compound, symmetry, method, result
CdI2-type VI2, -, PBEsol+SOC, maximum local spin moment 2.640 μ_B; maximum magnitude of the site-projected orbital moment 0.024 μ_B
Ca2CdSO6, "R-3, #148", B1WC, calculated E_g (direct) 4.050 eV